Compound  Symmetry  Method  Result
BaSrNi₄Si₂  P6̄m2  r2SCAN  shortest Ni–Si distance 2.34 angstrom; shortest Sr–Ni distance 2.97 angstrom; shortest Ba–Ni distance 3.13 angstrom
RhF3  Fd-3m  r2SCAN  zz component of the Rh electric-field-gradient tensor in its principal axis system 2.99 ×10²¹ V/m²; quadrupole asymmetry parameter for rhodium 0.00; zz component of the F electric-field-gradient tensor in its principal axis system 18.3 ×10²¹ V/m²; quadrupole asymmetry parameter for fluorine 0.71